Relaxed structures from a DFT study of these cases:
- an N vacancy with added H near the interface of Si2N2O on Si(001)
- an N vacancy near the interface of Si2N2O on Si(001)

They can include metastable forms and reference structures, such as a clean host or a free molecule. Learned potentials proposed many of the starting structures, and made any amorphous part.

A periodic cell (H9N49O25Si161, charge +2), relaxed in r2SCAN:
244
Lattice="11.5491 0 0 0 11.5491 0 -0.0578 0.2343 28.0609" pbc="T T T"
O 7.364 7.467 0.108
N 11.339 0.232 0.163
N 3.512 3.359 0.357
Si 9.504 3.904 0.715
Si 6.541 11.488 0.67
Si 5.887 7.661 0.839
Si 1.392 0.353 0.895
Si 5.116 3.718 0.916
Si 1.391 7.808 0.879
Si 9.715 0.104 0.992
Si 10.496 7.821 0.979
Si 2.086 4.043 1.147
Si 1.909 9.832 2.044
Si 5.819 1.826 2.102
Si 9.633 5.882 2.064
Si 5.97 9.658 2.1
Si 5.581 5.738 2.167
Si 9.535 2.07 2.258
Si 1.932 6.015 2.348
Si 9.771 9.68 2.254
Si 1.677 2.108 2.418
Si 7.648 5.839 3.43
Si 3.908 9.778 3.381
Si 3.815 1.938 3.489
Si 7.628 2.005 3.593
Si 11.482 5.801 3.589
Si 7.796 9.633 3.571
Si 0.102 9.767 3.622
Si 3.831 5.951 3.683
Si 11.366 2.067 3.752
Si 7.703 0.049 4.915
Si 3.836 0.067 4.888
Si 3.839 3.907 4.872
Si 7.673 3.964 4.893
Si 7.688 7.72 4.914
Si -0.011 7.785 4.921
Si 3.873 7.916 4.914
Si 11.515 0.097 5.019
Si 11.48 3.979 5.054
Si 1.932 0.094 6.298
Si 5.763 0.084 6.263
Si 9.58 0.069 6.345
Si 1.934 3.923 6.277
Si 5.75 3.968 6.258
Si 9.541 3.969 6.347
Si 1.931 7.807 6.273
Si 5.772 7.826 6.301
Si 9.607 7.771 6.305
Si 5.766 2.036 7.616
Si 1.946 5.856 7.622
Si 1.927 2.02 7.653
Si 9.579 2.022 7.676
Si 5.739 5.875 7.651
Si 9.586 5.872 7.716
Si 1.904 9.72 7.658
Si 5.763 9.746 7.67
Si 9.577 9.696 7.697
Si -0.014 2.025 8.999
Si 3.85 2.048 8.999
Si 7.655 2.033 9.033
Si 0.022 5.832 9
Si 3.826 5.85 9.031
Si -0.012 9.712 9.025
Si 3.831 9.74 9.028
Si 7.644 5.883 9.06
Si 7.654 9.744 9.067
Si 0.019 7.756 10.346
Si -0.01 0.115 10.366
Si 7.65 0.134 10.425
Si 3.839 0.152 10.373
Si 0.006 3.921 10.404
Si 3.817 3.929 10.424
Si 7.647 3.939 10.425
Si 3.831 7.789 10.354
Si 7.635 7.816 10.415
Si 9.619 0.124 11.723
Si 1.917 0.194 11.733
Si 9.613 3.94 11.749
Si 1.933 7.795 11.73
Si 9.634 7.777 11.667
Si 5.713 0.144 11.799
Si 1.902 3.915 11.834
Si 5.718 3.905 11.813
Si 5.695 7.779 11.773
Si 9.654 9.704 12.996
Si 1.946 9.791 12.994
Si 9.616 2.017 13.131
Si 5.736 5.838 13.142
Si 1.931 5.894 13.132
Si 9.574 5.894 13.066
Si 5.653 9.733 13.085
Si 1.901 2.008 13.289
Si 5.703 2.023 13.273
Si 7.677 9.552 14.222
Si 0.068 9.891 14.337
Si 11.502 6.02 14.398
Si 7.726 1.957 14.518
Si 7.678 5.776 14.471
Si 3.717 9.788 14.509
Si 11.464 2.135 14.624
Si 3.837 5.791 14.552
Si 3.796 1.98 14.769
Si 7.676 11.389 15.582
Si 7.602 7.74 15.727
Si 11.485 8.047 15.687
Si -0.027 4.207 15.849
Si 3.805 7.818 15.763
Si 7.821 3.889 15.896
Si 11.33 11.642 15.925
Si 3.814 3.975 16.131
Si 3.92 11.529 16.164
Si 9.533 8.22 16.926
Si 5.959 10.638 16.943
Si 1.822 7.575 16.976
Si 5.689 8.137 17.102
Si 5.922 3.621 17.228
Si 9.317 11.146 17.202
Si 9.712 4.405 17.326
Si 1.783 4.55 17.326
Si 1.244 0.635 17.665
N 2.869 11.661 17.664
N 1.665 6.193 18.021
O 9.298 1.023 18.05
H 1.849 9.058 18.078
N 9.096 9.596 18.052
N 6.138 2.123 18.235
H 10.05 3.346 18.303
O 5.331 7.21 18.44
Si 9.756 6.549 18.455
O 1.38 3.591 18.589
N 6.313 4.631 18.635
Si 6.259 0.44 18.754
N 8.259 7.144 19.085
Si 3.437 0.261 19.376
Si 5.491 5.907 19.423
Si 8.866 1.47 19.544
Si 1.475 2.254 19.5
Si 6.616 3.195 19.512
Si 8.313 8.836 19.483
N 11.021 6.976 19.632
Si 1.65 9.357 19.641
N 4.959 11.184 19.638
N 3.178 1.946 19.745
Si 1.112 6.489 19.688
N 7.56 0.439 19.917
N 4.071 5.065 19.931
H 7.882 6.659 19.896
O 6.838 9.352 19.935
O 0.068 9.554 19.859
N 8.203 3.001 20.033
N 2.149 7.865 20.287
N 2.399 10.741 20.302
O 10.144 1.201 20.491
Si 4.001 3.291 20.52
O 5.572 2.942 20.745
Si 10.84 8.343 20.687
N 1.346 5.317 20.837
O 6.248 6.404 20.83
Si 5.573 9.986 20.789
N 9.25 8.782 20.93
N 0.721 2.538 21.034
Si 3.034 5.405 21.238
N 4.761 8.56 21.417
Si 7.532 0.298 21.636
Si 10.775 2.101 21.697
Si 8.358 3.247 21.756
N 3.04 3.78 21.807
Si 1.325 3.917 21.848
Si 3.12 8.089 21.769
O 9.96 3.519 21.884
N 6.082 11.082 22.031
Si 5.934 7.405 22.109
O -0.005 8.194 22.136
Si 2.405 10.849 22.063
H 7.528 4.368 22.175
N 8.771 10.954 22.354
O 3.652 0.198 22.451
N 8.036 1.73 22.538
N 3.105 6.548 22.49
Si 8.717 9.271 22.491
N 7.201 8.439 22.726
O 1.091 11.503 22.69
N 2.556 9.319 22.792
Si 5.104 0.318 23.171
N 10.746 1.41 23.279
N 5.175 2.021 23.361
Si 9.142 0.681 23.465
H 6.074 2.472 23.473
N 0.83 4.264 23.48
N 5.409 6.368 23.471
H 6.837 8.734 23.636
Si 11.128 8.058 23.716
Si 0.838 1.052 23.882
O 7.968 6.034 23.861
N 10.556 6.489 23.924
N 9.764 9.101 23.915
N 2.228 2.088 23.96
Si 3.804 5.955 24.001
Si 3.906 2.595 24.303
N 3.51 4.293 24.395
Si 11.346 5.116 24.472
Si 2.233 9.38 24.493
Si 6.552 5.93 24.619
Si 1.917 3.638 24.673
N 0.953 8.218 24.748
Si 9.231 5.929 24.821
H 1.859 10.73 24.791
N 5.293 11.357 24.779
N 8.504 11.518 24.927
N 9.905 4.346 25.025
H 5.16 10.4 25.08
O 6.563 4.423 25.207
Si 9.22 9.997 25.295
O 0.594 0.65 25.438
N 3.234 6.757 25.414
O 3.504 9.27 25.563
O 6.453 7.064 25.787
N 0.657 5.594 25.921
Si 1.54 7.017 25.865
N 4.145 2.094 25.977
Si 5.407 0.954 26.06
N 6.865 1.921 26.126
O 8.085 9.151 26.098
O 8.938 6.661 26.242
N 9.806 1.71 26.294
N 1.641 3.265 26.334
O 10.43 10.463 26.283
Si 8.263 0.957 26.381
Si 9.78 3.407 26.445
Si 10.996 0.453 26.539
Si 6.884 3.589 26.593
Si 7.715 7.67 26.615
Si 3.584 7.988 26.591
Si 2.956 2.457 27.153
Si 0.8 4.442 27.271
N 2.02 7.77 27.347
N 8.381 3.847 27.356
O 5.463 11.624 27.438
O 5.798 4.224 27.567
H 10.019 8.205 27.633
N 10.801 3.957 27.698
O 4.75 8.114 27.669
O 2.415 1.037 27.788
N 8.151 0.287 28.016

A periodic cell (H9N49O25Si161, charge +1, net moment 1 μB), relaxed in r2SCAN:
244
Lattice="11.5491 0 0 0 11.5491 0 -0.0578 0.2343 28.0609" pbc="T T T"
O 7.362 7.462 0.115
N 11.346 0.216 0.155
N 3.513 3.347 0.353
Si 9.504 3.89 0.709
Si 6.545 11.479 0.655
Si 5.882 7.656 0.832
Si 1.394 0.344 0.888
Si 5.112 3.704 0.916
Si 1.397 7.795 0.871
Si 9.722 0.097 0.977
Si 10.498 7.817 0.983
Si 2.087 4.034 1.133
Si 1.91 9.824 2.046
Si 5.816 1.816 2.111
Si 9.633 5.875 2.065
Si 5.966 9.656 2.101
Si 5.581 5.734 2.168
Si 9.537 2.064 2.26
Si 1.931 6.004 2.347
Si 9.775 9.68 2.257
Si 1.68 2.104 2.417
Si 7.648 5.841 3.43
Si 3.906 9.784 3.382
Si 3.813 1.938 3.494
Si 7.63 2.006 3.595
Si 11.481 5.804 3.591
Si 7.795 9.643 3.568
Si 0.104 9.774 3.625
Si 3.83 5.951 3.681
Si 11.37 2.069 3.753
Si 3.837 0.071 4.901
Si 7.703 0.055 4.926
Si 3.836 3.912 4.881
Si 7.67 3.971 4.9
Si 7.689 7.728 4.915
Si 11.537 7.791 4.927
Si 3.868 7.921 4.914
Si 11.517 0.104 5.03
Si 11.48 3.984 5.062
Si 1.933 0.108 6.311
Si 5.762 0.1 6.274
Si 1.933 3.934 6.288
Si 5.748 3.978 6.265
Si 1.93 7.821 6.278
Si 5.77 7.843 6.297
Si 9.606 7.787 6.309
Si 9.581 0.085 6.355
Si 9.54 3.98 6.354
Si 5.762 2.052 7.631
Si 1.942 5.874 7.63
Si 1.925 2.035 7.67
Si 9.576 2.039 7.692
Si 5.733 5.897 7.65
Si 9.583 5.89 7.719
Si 1.903 9.734 7.668
Si 9.576 9.713 7.706
Si 5.761 9.759 7.676
Si -0.015 2.05 9.016
Si 3.85 2.072 9.018
Si 0.019 5.858 9.006
Si 3.825 5.878 9.037
Si -0.013 9.735 9.035
Si 3.83 9.761 9.037
Si 7.651 2.059 9.051
Si 7.635 5.911 9.057
Si 7.651 9.766 9.073
Si -0.012 0.137 10.378
Si 3.834 0.17 10.386
Si 7.644 0.154 10.436
Si 0.001 3.955 10.414
Si 3.812 3.964 10.434
Si 7.631 3.981 10.429
Si 0.017 7.781 10.357
Si 3.823 7.816 10.368
Si 7.632 7.839 10.419
Si 1.916 0.221 11.749
Si 9.614 0.15 11.732
Si 9.597 3.994 11.742
Si 1.926 7.836 11.75
Si 9.628 7.81 11.676
Si 5.71 0.164 11.816
Si 5.71 3.947 11.834
Si 1.901 3.966 11.845
Si 5.695 7.807 11.782
Si 9.662 9.73 13.01
Si 1.93 9.826 13.024
Si 9.603 2.073 13.102
Si 9.586 5.936 13.084
Si 5.64 9.753 13.106
Si 1.923 5.939 13.158
Si 5.714 5.884 13.171
Si 1.895 2.055 13.281
Si 5.684 2.053 13.279
Si 7.68 9.57 14.228
Si 11.502 6.112 14.44
Si 0.052 9.947 14.38
Si 7.722 1.978 14.506
Si 7.677 5.814 14.475
Si 3.711 9.819 14.538
Si 11.443 2.198 14.579
Si 3.822 5.882 14.601
Si 3.781 2.019 14.786
Si 7.667 11.413 15.581
Si -0.022 4.254 15.829
Si 7.619 7.769 15.75
Si 0.036 8.112 15.763
Si 11.348 0.222 15.881
Si 7.814 3.911 15.884
Si 3.718 7.884 15.854
Si 3.8 4.027 16.128
Si 3.895 11.568 16.195
Si 9.583 8.255 16.924
Si 5.948 10.658 16.925
Si 5.673 8.151 17.094
Si 5.914 3.628 17.226
Si 9.348 11.178 17.162
Si 9.712 4.426 17.302
Si 1.769 4.622 17.342
Si 1.827 7.865 17.31
N 2.894 11.617 17.65
Si 1.168 0.411 17.77
O 9.291 1.044 18.033
N 1.649 6.229 18.047
N 9.122 9.629 18.042
N 6.146 2.129 18.224
H 10.04 3.36 18.273
Si 9.765 6.558 18.448
O 5.339 7.208 18.436
H 0.553 10.782 18.419
O 1.404 3.601 18.568
N 6.317 4.632 18.633
Si 6.256 0.439 18.743
N 8.259 7.164 19.047
Si 3.429 0.201 19.335
Si 1.466 2.211 19.416
Si 5.478 5.899 19.416
Si 1.654 9.248 19.448
Si 8.861 1.462 19.531
Si 6.615 3.193 19.508
Si 8.336 8.849 19.471
N 4.974 11.179 19.631
N 3.173 1.906 19.721
Si 1.107 6.448 19.708
N 10.995 6.894 19.673
H 7.865 6.679 19.85
N 7.558 0.434 19.909
N 4.067 5.041 19.923
O 6.855 9.345 19.937
O 0.101 9.454 19.936
N 8.204 2.994 20.032
N 2.436 10.623 20.245
N 2.146 7.799 20.304
O 10.127 1.173 20.486
Si 3.987 3.245 20.493
O 5.568 2.925 20.736
Si 10.85 8.275 20.712
O 6.246 6.387 20.826
Si 5.567 9.969 20.766
N 1.34 5.274 20.857
N 9.256 8.745 20.934
N 0.728 2.501 20.997
Si 3.029 5.373 21.232
N 4.757 8.541 21.412
Si 7.528 0.275 21.623
Si 10.792 2.071 21.67
Si 3.101 8.052 21.742
Si 8.369 3.223 21.751
N 3.05 3.742 21.802
Si 1.333 3.865 21.823
O 9.97 3.484 21.889
Si 2.393 10.776 21.984
N 6.084 11.051 22.026
Si 5.927 7.393 22.098
H 7.546 4.342 22.191
O -0.012 8.105 22.168
N 8.763 10.925 22.349
O 3.634 11.68 22.43
N 8.035 1.706 22.535
N 3.113 6.513 22.492
Si 8.715 9.241 22.479
N 7.199 8.413 22.73
O 1.099 11.459 22.65
N 2.543 9.274 22.783
Si 5.081 0.27 23.146
N 10.756 1.371 23.259
Si 9.148 0.655 23.441
N 5.17 1.972 23.352
H 6.07 2.433 23.378
N 0.825 4.216 23.477
N 5.411 6.35 23.476
H 6.811 8.751 23.613
Si 11.123 8.023 23.731
Si 0.848 0.999 23.844
O 7.974 6.016 23.886
N 9.762 9.075 23.917
N 2.236 2.042 23.958
Si 3.804 5.925 23.988
N 10.553 6.457 23.958
Si 3.91 2.567 24.281
N 3.508 4.26 24.395
Si 11.348 5.075 24.465
Si 2.229 9.351 24.466
Si 6.549 5.916 24.621
Si 1.918 3.592 24.655
Si 9.234 5.898 24.847
N 0.949 8.193 24.765
H 1.856 10.698 24.779
N 5.278 11.325 24.769
N 8.515 11.495 24.921
N 9.905 4.312 25.038
H 5.114 10.376 25.079
O 6.559 4.408 25.217
Si 9.224 9.972 25.287
O 0.591 0.619 25.416
N 3.236 6.719 25.42
O 3.498 9.242 25.554
O 6.45 7.04 25.804
N 0.652 5.568 25.926
Si 1.541 6.988 25.861
Si 5.408 0.93 26.035
N 4.153 2.077 25.97
N 6.871 1.897 26.121
O 8.092 9.13 26.108
N 9.811 1.683 26.303
N 1.641 3.235 26.328
O 8.935 6.63 26.272
O 10.426 10.437 26.294
Si 8.268 0.933 26.363
Si 9.785 3.376 26.45
Si 11.002 0.425 26.52
Si 6.887 3.564 26.588
Si 7.715 7.651 26.618
Si 3.584 7.963 26.577
Si 2.963 2.441 27.137
Si 0.802 4.417 27.256
N 8.384 3.818 27.362
N 2.024 7.743 27.35
O 5.468 11.612 27.429
O 5.812 4.197 27.58
H 10.015 8.198 27.64
N 10.806 3.928 27.707
O 4.743 8.104 27.67
O 2.429 1.025 27.796
N 8.154 0.273 28.015

A periodic cell (H9N49O25Si161), relaxed in r2SCAN:
244
Lattice="11.5491 0 0 0 11.5491 0 -0.0578 0.2343 28.0609" pbc="T T T"
O 7.357 7.472 0.113
N 11.345 0.216 0.163
N 3.515 3.35 0.356
Si 9.507 3.889 0.718
Si 6.545 11.484 0.67
Si 5.874 7.667 0.826
Si 1.394 0.35 0.896
Si 5.115 3.71 0.917
Si 1.401 7.808 0.863
Si 9.72 0.096 0.985
Si 10.502 7.818 0.976
Si 2.088 4.036 1.137
Si 1.91 9.829 2.043
Si 5.82 1.823 2.107
Si 9.634 5.878 2.058
Si 5.966 9.657 2.101
Si 5.574 5.742 2.157
Si 9.536 2.061 2.262
Si 1.93 6.011 2.337
Si 9.773 9.677 2.253
Si 1.678 2.108 2.417
Si 7.644 5.843 3.422
Si 3.905 9.781 3.383
Si 3.813 1.94 3.491
Si 7.629 2.006 3.597
Si 11.482 5.804 3.585
Si 7.795 9.636 3.57
Si 0.102 9.77 3.622
Si 3.826 5.953 3.677
Si 11.367 2.068 3.754
Si 3.832 0.07 4.892
Si 7.7 0.052 4.918
Si 3.835 3.913 4.872
Si 7.67 3.971 4.891
Si 7.686 7.723 4.912
Si 11.537 7.788 4.92
Si 3.867 7.918 4.912
Si 11.513 0.1 5.021
Si 11.477 3.984 5.054
Si 1.928 0.102 6.304
Si 5.758 0.09 6.265
Si 9.578 0.077 6.348
Si 1.93 3.933 6.279
Si 5.746 3.977 6.257
Si 9.537 3.98 6.348
Si 1.928 7.815 6.276
Si 5.767 7.833 6.297
Si 9.605 7.779 6.305
Si 5.759 2.045 7.615
Si 1.941 5.866 7.626
Si 1.921 2.032 7.657
Si 9.573 2.033 7.679
Si 5.732 5.887 7.651
Si 9.582 5.884 7.718
Si 1.899 9.728 7.663
Si 9.573 9.705 7.699
Si 5.756 9.752 7.67
Si -0.019 2.04 9.005
Si 7.645 2.046 9.034
Si 3.845 2.063 9.003
Si 0.017 5.849 9.006
Si 3.821 5.867 9.036
Si -0.017 9.725 9.031
Si 3.825 9.751 9.033
Si 7.635 5.901 9.059
Si 7.646 9.754 9.066
Si -0.016 0.13 10.372
Si 7.638 0.144 10.423
Si 3.831 0.166 10.376
Si -0.001 3.939 10.411
Si 3.811 3.947 10.428
Si 7.635 3.959 10.419
Si 0.014 7.772 10.358
Si 3.82 7.804 10.365
Si 7.625 7.832 10.419
Si 9.605 0.138 11.719
Si 1.913 0.209 11.741
Si 9.594 3.958 11.74
Si 1.925 7.821 11.749
Si 9.622 7.797 11.673
Si 5.705 0.161 11.803
Si 1.898 3.94 11.841
Si 5.713 3.931 11.818
Si 5.686 7.803 11.782
Si 9.651 9.725 13.002
Si 1.935 9.817 13.02
Si 9.605 2.037 13.117
Si 1.921 5.915 13.148
Si 9.562 5.907 13.063
Si 5.633 9.755 13.098
Si 5.717 5.864 13.155
Si 1.895 2.03 13.287
Si 5.696 2.046 13.271
Si 7.666 9.585 14.218
Si 11.479 6.041 14.399
Si 0.049 9.925 14.36
Si 7.721 1.978 14.516
Si 7.667 5.805 14.474
Si 3.708 9.832 14.542
Si 11.445 2.13 14.599
Si 3.828 5.836 14.578
Si 3.795 2.012 14.767
Si 7.683 11.413 15.593
Si 7.594 7.778 15.724
Si 11.507 8.058 15.683
Si 11.504 4.197 15.812
Si 3.765 7.857 15.796
Si 11.359 0.147 15.935
Si 7.804 3.912 15.9
Si 3.801 3.998 16.133
Si 3.93 11.59 16.2
Si 9.541 8.258 16.901
Si 5.964 10.672 16.945
Si 1.798 7.638 17.076
Si 5.676 8.174 17.093
Si 5.91 3.635 17.249
Si 9.345 11.174 17.185
Si 9.711 4.428 17.305
Si 1.742 4.542 17.305
N 2.966 0.183 17.672
Si 1.21 0.408 17.8
O 9.3 1.049 18.048
N 1.582 6.16 17.962
N 9.126 9.621 18.06
H 1.724 8.897 18.155
N 6.147 2.144 18.261
H 10.021 3.373 18.292
Si 9.769 6.585 18.419
O 5.356 7.243 18.427
O 1.339 3.565 18.544
N 6.305 4.658 18.639
Si 6.273 0.455 18.771
N 8.262 7.158 19.047
Si 1.206 10.194 19.264
Si 3.49 0.347 19.372
Si 5.447 5.934 19.412
Si 8.87 1.489 19.543
Si 1.487 2.241 19.47
Si 6.604 3.232 19.537
Si 8.325 8.836 19.489
N 11.037 7.058 19.566
N 3.21 2.025 19.74
Si 1.114 6.493 19.659
N 4.985 11.219 19.674
H 7.865 6.657 19.838
N 7.581 0.444 19.924
N 4.019 5.107 19.878
O 6.852 9.365 19.94
N 8.198 3.013 20.05
O 0.004 9.632 20.11
N 2.354 7.496 20.279
N 2.398 10.846 20.291
O 10.146 1.208 20.493
Si 3.981 3.409 20.521
Si 10.843 8.301 20.729
O 5.561 3.03 20.771
N 1.191 5.263 20.792
O 6.226 6.419 20.822
Si 5.573 9.984 20.797
N 0.76 2.499 21.044
N 9.234 8.711 20.958
Si 2.889 5.615 21.112
N 4.759 8.582 21.452
Si 7.552 0.284 21.636
Si 10.809 2.098 21.691
Si 3.084 8.054 21.702
Si 8.377 3.235 21.769
Si 1.339 3.928 21.818
N 3.027 3.918 21.785
O 9.978 3.505 21.895
Si 2.396 10.828 22.027
N 6.11 11.069 22.046
Si 5.91 7.41 22.11
H 7.556 4.351 22.22
O -0.006 8.07 22.158
N 8.791 10.93 22.351
N 8.052 1.713 22.545
N 3.064 6.553 22.549
Si 8.711 9.243 22.498
O 3.66 11.673 22.495
N 7.191 8.429 22.749
N 2.491 9.29 22.726
O 1.094 11.487 22.688
Si 5.116 0.282 23.178
N 10.758 1.399 23.281
N 5.185 1.985 23.37
H 6.07 2.471 23.375
Si 9.164 0.662 23.454
N 0.827 4.241 23.49
N 5.403 6.354 23.474
H 6.783 8.792 23.613
Si 11.131 8.01 23.727
Si 0.851 1.032 23.87
O 7.968 6.023 23.889
N 9.778 9.076 23.918
N 2.245 2.06 23.959
Si 3.789 5.924 23.975
N 10.543 6.456 23.967
Si 3.918 2.575 24.294
N 3.524 4.26 24.408
Si 2.232 9.333 24.425
Si 11.346 5.082 24.484
Si 1.93 3.612 24.649
Si 6.538 5.923 24.619
N 0.964 8.174 24.745
H 1.855 10.672 24.777
N 5.311 11.328 24.795
Si 9.224 5.895 24.853
N 8.524 11.495 24.925
N 9.9 4.312 25.047
H 5.108 10.385 25.1
O 6.566 4.414 25.22
Si 9.237 9.972 25.29
O 0.605 0.629 25.435
N 3.241 6.69 25.448
O 3.525 9.212 25.488
O 6.444 7.048 25.803
Si 1.55 6.986 25.867
N 4.154 2.075 25.98
N 0.633 5.585 25.95
Si 5.414 0.938 26.055
N 6.876 1.902 26.13
O 8.103 9.128 26.104
N 9.814 1.682 26.308
N 1.645 3.251 26.325
O 8.925 6.624 26.279
O 10.44 10.438 26.293
Si 8.271 0.932 26.372
Si 11.008 0.428 26.532
Si 9.785 3.375 26.459
Si 6.891 3.571 26.592
Si 7.711 7.653 26.618
Si 3.592 7.965 26.559
Si 2.961 2.449 27.14
Si 0.801 4.421 27.263
N 2.027 7.779 27.339
N 8.385 3.819 27.37
O 5.463 11.62 27.448
O 5.812 4.205 27.578
H 10.016 8.203 27.635
N 10.809 3.921 27.715
O 4.744 8.134 27.658
O 2.42 1.034 27.796
N 8.153 0.271 28.018

A periodic cell (H9N49O25Si161, charge +2), relaxed in r2SCAN:
244
Lattice="11.5491 0 0 0 11.5491 0 -0.0578 0.2343 28.0609" pbc="T T T"
O 7.38 7.513 0.101
N 11.32 0.234 0.178
N 3.499 3.34 0.371
Si 9.488 3.913 0.718
Si 6.535 11.479 0.677
Si 1.379 0.334 0.902
Si 5.104 3.704 0.924
Si 5.916 7.637 0.878
Si 1.363 7.771 0.918
Si 9.695 0.095 0.996
Si 10.476 7.809 0.993
Si 2.072 4.025 1.157
Si 1.894 9.809 2.046
Si 5.81 1.808 2.103
Si 9.62 5.87 2.078
Si 5.963 9.646 2.109
Si 9.518 2.063 2.25
Si 5.595 5.71 2.186
Si 9.753 9.67 2.257
Si 1.665 2.084 2.421
Si 1.919 5.984 2.373
Si 7.645 5.808 3.449
Si 3.894 9.753 3.38
Si 3.803 1.913 3.484
Si 7.617 1.984 3.59
Si 11.467 5.771 3.599
Si 7.784 9.613 3.577
Si 0.087 9.743 3.621
Si 11.348 2.039 3.745
Si 3.829 5.926 3.687
Si 3.82 0.041 4.884
Si 3.826 3.877 4.865
Si 7.663 3.93 4.896
Si 7.674 7.696 4.913
Si 11.522 7.759 4.918
Si 3.858 7.891 4.913
Si 7.691 11.576 4.911
Si 11.499 0.071 5.014
Si 11.464 3.943 5.05
Si 5.734 3.93 6.247
Si 1.915 0.064 6.292
Si 5.748 0.052 6.253
Si 1.918 3.887 6.266
Si 9.528 3.926 6.339
Si 9.592 7.738 6.298
Si 1.914 7.775 6.268
Si 5.758 7.793 6.296
Si 9.566 11.586 6.337
Si 1.908 1.988 7.646
Si 5.748 2 7.604
Si 1.923 5.817 7.608
Si 5.72 5.834 7.633
Si 1.884 9.687 7.649
Si 9.564 1.986 7.667
Si 9.568 5.829 7.691
Si 5.748 9.713 7.658
Si 9.56 9.662 7.682
Si 3.833 2.009 8.985
Si 7.638 1.992 9.015
Si 11.514 1.987 8.991
Si -0.007 5.787 8.978
Si 3.807 5.806 9.007
Si 7.629 5.823 9.029
Si 3.814 9.701 9.011
Si 7.64 9.703 9.05
Si 11.514 9.675 9.012
Si -0.018 7.708 10.317
Si 3.809 7.742 10.325
Si 3.819 0.112 10.354
Si 7.637 0.096 10.4
Si 3.8 3.891 10.405
Si 7.633 3.891 10.412
Si 11.522 3.884 10.391
Si 7.621 7.751 10.364
Si 11.51 11.625 10.353
Si 9.594 7.717 11.639
Si 1.893 0.147 11.706
Si 1.899 7.741 11.682
Si 5.694 7.711 11.714
Si 9.59 11.632 11.714
Si 5.705 0.105 11.765
Si 1.878 3.874 11.799
Si 5.702 3.859 11.795
Si 9.587 3.874 11.753
Si 1.887 9.725 12.936
Si 9.536 5.841 13.049
Si 9.596 9.642 12.956
Si 5.665 9.662 12.994
Si 1.908 5.849 13.093
Si 5.728 5.798 13.118
Si 1.868 1.973 13.245
Si 5.694 1.98 13.249
Si 9.614 1.957 13.155
Si 7.634 9.541 14.215
Si 3.731 9.687 14.345
Si -0.007 9.833 14.269
Si 11.479 5.931 14.359
Si 7.704 1.927 14.522
Si 3.818 5.746 14.51
Si 7.651 5.757 14.48
Si 11.477 2.016 14.643
Si 3.762 1.927 14.696
Si 11.416 7.974 15.605
Si 7.61 11.368 15.603
Si 7.548 7.738 15.73
Si 3.789 7.784 15.712
Si 11.505 4.128 15.824
Si 7.8 3.869 15.908
Si 11.39 11.51 15.924
Si 3.748 11.401 15.951
Si 3.804 3.924 16.066
Si 1.765 7.49 16.834
Si 9.499 8.21 16.9
Si 5.81 10.695 16.931
Si 5.633 8.183 17.104
Si 9.336 11.15 17.147
Si 5.88 3.653 17.23
Si 9.718 4.403 17.329
Si 1.788 4.458 17.262
Si 1.74 11.215 17.298
O 9.275 1.018 18.013
N 1.677 6.139 17.954
N 9.144 9.605 18.035
O 1.657 9.666 18.132
N 6.058 2.196 18.285
H 10.077 3.361 18.312
O 1.436 3.481 18.526
Si 9.758 6.585 18.453
O 5.273 7.291 18.485
N 1.886 0.711 18.647
N 6.295 4.7 18.613
Si 6.123 0.505 18.762
N 8.304 7.194 19.161
Si 5.505 5.968 19.437
Si 8.84 1.48 19.496
Si 1.706 2.221 19.487
Si 6.636 3.277 19.512
H 3.091 7.893 19.544
Si 8.37 8.9 19.481
Si 1.103 6.443 19.585
N 11.093 7.111 19.555
N 4.817 11.191 19.653
Si 3.276 0.342 19.755
Si 1.396 9.519 19.782
N 7.481 0.503 19.892
N 3.36 2.053 20.001
N 8.235 3.038 19.974
N 4.093 5.158 20.005
H 7.936 6.718 19.98
O 6.882 9.41 19.969
N 2.279 7.917 20.177
O 10.129 1.196 20.445
N 2.365 10.658 20.627
Si 4.113 3.416 20.689
Si 11.01 8.475 20.66
N 1.33 5.34 20.802
O 6.293 6.452 20.829
Si 5.567 10.03 20.781
O 5.707 3.15 20.853
N 9.409 8.952 20.872
N 0.801 2.506 20.982
Si 2.999 5.485 21.266
N 4.79 8.589 21.435
Si 7.502 0.371 21.614
Si 10.826 2.096 21.616
Si 8.421 3.299 21.695
O 10.035 3.53 21.787
Si 1.337 3.91 21.828
N 3.051 3.899 21.89
Si 3.183 8.166 21.894
N 6.051 11.146 22.017
H 7.678 4.473 22.123
Si 5.986 7.437 22.112
O 0.093 8.203 22.148
Si 2.401 10.814 22.312
N 8.74 11.024 22.331
Si 8.784 9.345 22.438
N 8.038 1.805 22.504
N 3.065 6.609 22.527
O 3.622 0.227 22.609
N 7.291 8.447 22.679
O 1.059 11.422 22.908
N 2.641 9.299 23.011
Si 5.12 0.353 23.213
N 10.751 1.456 23.232
Si 9.138 0.749 23.433
N 5.157 2.063 23.375
N 0.816 4.287 23.449
H 6.047 2.535 23.48
N 5.408 6.409 23.469
Si 11.153 8.089 23.726
H 7.04 8.632 23.653
Si 0.807 1.119 23.925
O 7.955 6.068 23.869
N 10.55 6.525 23.918
N 9.81 9.17 23.869
N 2.201 2.15 23.963
Si 3.8 5.991 24.019
Si 3.877 2.623 24.325
N 3.504 4.336 24.446
Si 11.327 5.127 24.434
Si 6.541 5.957 24.63
Si 1.895 3.706 24.696
Si 2.225 9.386 24.688
Si 9.226 5.964 24.819
N 0.918 8.231 24.837
N 5.352 11.373 24.803
N 8.516 11.57 24.901
N 9.885 4.374 25.009
H 1.818 10.729 24.976
H 5.268 10.408 25.091
O 6.545 4.45 25.213
Si 9.235 10.047 25.258
N 3.233 6.808 25.418
O 0.576 0.741 25.479
O 6.453 7.099 25.79
O 3.483 9.312 25.764
N 0.69 5.546 25.872
Si 1.534 6.996 25.887
N 4.124 2.087 25.982
O 8.099 9.174 26.041
Si 5.403 0.969 26.083
N 6.852 1.945 26.142
O 8.941 6.693 26.24
N 9.786 1.747 26.313
N 1.635 3.255 26.348
O 10.429 10.502 26.268
Si 8.252 0.981 26.378
Si 9.758 3.445 26.439
Si 10.975 0.493 26.559
Si 6.868 3.614 26.6
Si 7.722 7.71 26.607
Si 3.569 7.956 26.678
Si 2.939 2.441 27.165
Si 0.795 4.432 27.275
N 8.364 3.889 27.354
N 2.001 7.684 27.399
O 5.447 11.634 27.454
O 5.77 4.233 27.57
H 10.022 8.201 27.64
N 10.781 3.995 27.689
O 4.739 8.024 27.744
O 2.401 1.017 27.794
N 8.139 0.281 28.004
